First-principles data

At the PET-MAD-S 1.6 (machine-learned potential) level, In₂AlPAs₂ (Pm, #6) shows a B0 of 63 GPa.

At the GGA-PBE level, InGaSbP (R3m, #160) shows a B0 of 51 GPa.

According to PW91, diamond cubic Si (Fd-3m) has a B0 of 89 GPa. Experiment gives it a bulk modulus of 97.9 GPa (298 K, adiabatic, Voigt-Reuss-Hill average).

According to PET-OMat-S (machine-learned potential), CoPtGeSi (P2₁, #4) has a B0 of 157 GPa.

At the MACE-MPA-0+D3(BJ) (machine-learned potential) level, InGa5Al2P6Sb2 (Pm) shows a B0 of 72 GPa.

According to PBEsol+D3(BJ), Mg₂CdCl₆ (P-31m, #162) has a B0 of 26 GPa.

According to GGA-PBEsol, LuTiN₂ (P4/mmm, #123) has a B0 of 237 GPa.

According to PET-MAD-S 1.6 (machine-learned potential), Sr3CdGe4Si (Cm) has a B0 of 47 GPa.

At the GGA-PBEsol level, InGaS₃ (R32, #155) shows a B0 of 89 GPa.

According to PET-MAD-S 1.6+D3(BJ) (machine-learned potential), Ru₂GaP (P2₁, #4) has a B0 of 166 GPa.

According to GFN1-xTB (tight binding), Al₂Ga₄P₃As₃ (P1, #1) has a B0 of 60 GPa.

At the MACE-MPA-0 (machine-learned potential) level, CdCuSe₂ (R3m, #160) shows a B0 of 44 GPa.

According to GGA-PBEsol, ordered Zr₀.₅Ti₀.₅Si (P2₁/m, #11) has a B0 of 152 GPa.

According to PET-OMAD-S (machine-learned potential), Hf4ZnSi (I422) has a B0 of 116 GPa.

According to GGA-PBEsol, Sr₂ZnTeO₆ (Fm-3m, #225) has a B0 of 142 GPa.

According to PET-OMat-S+D3(BJ) (machine-learned potential), HfSeS (Cm, #8) has a B0 of 40 GPa.